Calculated properties

With HSE06+D3, we obtain for α-As2Te3 [C2/m] (-2.4% isotropic strain within the (100) plane) a theoretical band gap of 0.68 eV. When unstrained As2Te3 (monoclinic, C2/m) is measured, the band gap is 1.0 eV (0 K).
With hybrid DFT (HSE06), we obtain for Al2TeO6 [P-31m] (-3% isotropic strain within the (11-20) plane) a theoretical band gap of 4.20 eV.
With DFT (r2SCAN), we obtain for Cu4Pb4TeSSe4 [P-1] (remark: doubtful: the gap is so narrow that the bands may be crossed or inverted) a theoretical band gap of 0.11 eV.
With DFT-LDA, we obtain for CoReO4 [Cmmm] a theoretical band gap of 0.00 eV.